Computed values

At the HSE06 (partly with r²SCAN force constants) + T-matrix and Boltzmann transport level, the point defect Y_Ga in rhombohedral GaInZnO₄ [R3m, No. 160] (ordered structure, neutral charge state, defect concentration 1×10²⁰ cm⁻³) (remark: the same calculation in r2SCAN missed its lab check; the real, disordered material conducts heat much less well) shows an average inverse relaxation time for phonon-defect scattering at 2 THz (force-constant change ΔK only) of 2.5 ns⁻¹.